First-principles data

According to MACE-MPA-0 (machine-learned potential), CdPb₄S₃Se₂ (space group I4/mmm, tetragonal) has a volume of 27.7 Å³ per atom.
At the r2SCAN level, Rh₇Ti (space group Fm-3m, cubic) (biaxially strained by +2% in the (110) plane) shows a volume of 14.2 Å³ per atom.
According to r2SCAN, GaMg₄Sn₅ (space group P4/mmm, tetragonal) (+2% [110] uniaxial strain) has a volume of 23.4 Å³ per atom.
At the PBEsol level, Nb₂Si₂V (space group P4/mbm, tetragonal) shows a volume of 14.7 Å³ per atom.